Task: estimate the DFT-HSE06 result for AuRhGeS4 (space group Imma).
Answer: longest distance from Au to its first shell of neighbours 2.453 Å